Simulation summary

We ran r2SCAN on cubic Sr₂RhTiO₆ in Fm3̄m and found that its local magnetic moment on Rh is 0.48 μB, its local magnetic moment on Ti is -0.04 μB and its local magnetic moment on O is 0.07 μB.

We ran r2SCAN on tetragonal Fe₂VGa in P4/mmm and found that its ε_2^inter(3 eV) is 21 and its ε_2^inter(5 eV) is 9.3.